Calculated properties

| Crystal | System | Method | Remark | W$_{cl}$ inside NiAl (interfacial NiAl layer stays attached) [J m⁻²] |
|---|---|---|---|---|
| coincidence interface of NiAl(110) with two sheets of graphene | 9 surface cells on 20 of graphene, rotated 30°, with graphene strained by 0.8% and -1.2% | RPBE+D4 | not checked against measurements; an idealized interface; its dispersion energy is unsure | 4.36 |